* wurtzite AlN (P63mc), Hf on Al's site next to Y on Al's site, charge 0, spin 1/2, about C1 symmetry, nucleus: N with 3 Al at 1.87 to 1.89 Å and 1 Hf at 2.10 Å, 2.1 Å from the atom with the most spin: HSE06 isotropic hyperfine parameter A_iso of ¹⁴N 11.4 MHz, ¹⁴N anisotropic hyperfine constant b (A∥ = a + 2b) 1.61 MHz, quadrupolar coupling constant CQ for nitrogen-14 -0.92 MHz, nuclear quadrupole coupling asymmetry η 0.27, Voronoi spin population of the atom 0.034 electrons, net s-electron spin within the atom's projector augmented-wave sphere 0.004 electrons